Calculated properties

When Ir-193 Moessbauer spectrometry of hexagonal La7Ir5In6Ge3 [P-6, no. 174] is calculated with DFT-r2SCAN, the mean IS (vs. metallic Ir) is 0.75 mm/s.